{"compound": "MnFe3", "space_group": "P6_3/mmc, #194", "system": "Cr_Fe, 1 out of 18", "method": "AM05", "remark": "doubtful: the cells may be in different spin or electronic states, so their differences needn't come from the stated change", "density of states N(E) averaged over approximately EF ± 0.4 eV [states/eV per atom]": 1.166, "spin polarization near EF [%]": -3.25, "total magnetic moment per cell [μ_B]": 1.217, "largest local magnetic moment (spin contribution) [μ_B]": 0.455}
{"compound": "Co2NiAg", "space_group": "P4/mmm, #123", "system": "Fe_Ni, 1 out of 8", "method": "DFT (r2SCAN)", "density of states N(E) averaged over approximately EF ± 0.4 eV [states/eV per atom]": 0.874, "spin polarization near EF [%]": -67.80, "total magnetic moment per cell [μ_B]": 38.74, "largest local magnetic moment (spin contribution) [μ_B]": 3.123}
{"compound": "Ir2Ga", "space_group": "P2/m, #10", "method": "SOGGA", "density of states N(E) averaged over approximately EF ± 0.4 eV [states/eV per atom]": 0.586}
{"compound": "TiMo3Te8", "space_group": "Cm, #8", "system": "V_Te[0] (site 2 of 4), 24-atom supercell", "method": "rVV10", "density of states N(E) averaged over approximately EF ± 0.4 eV [states/eV per atom]": 0.621}